First-principles data

crystal & system & method & remark & energy to desorb the etch product [eV] \\
\hline
F-covered amorphous Al2O3 (7.2 F atoms/nm²) & reaction AlH3* → Al vacancy + AlH3(g) at a top Al atom (originally bonded to 2 O and 2 F), 1.11 nm² surface cell & RPBE//r2SCAN+rVV10 & not checked against measurements; a state may be metastable; one patch of a glass that a learned potential made; the surface is metastable, as it has a lower form & 1.15 \\